With vdW-DF2, we obtain for SiH3(NiPr2) adsorbed on TiN(111) terminated by a complete O layer on the sites of the next N layer (adsorbed without dissociation, 1.08/nm²) (remark: an idealized termination; at best metastable, as a reacted form is lower in r2SCAN+rVV10; a bond of the surface opens) a d_min(N_ads-Ti_surf) of 2.23 Å.